## CoCuIn₂ (space group P6/mmm), Cd_In (next to 6 Cu), 1 in 18
r²SCAN results
substitution energy: 0.16 eV

## LaYSbBi (space group R3m), Zr substituting for La, 25% Zr
WC results
density of states within about 0.4 eV of the Fermi level: 0.315 states/eV per atom

## C₅Ti₃V₂, film, in (010) orientation,, about 8 Å thick, with Cr for the outermost Ti
HSE results
net moment: 0.28 μB/atom

## Ca₃Mg₄Y₂, film, in (0001) orientation,, about 10 Å thick (on the ordered crystal's own axes), with Sr for the outermost Ca
GGA-PBEsol results
density of states within about 0.2 eV of the Fermi level: 1.046 states/eV per atom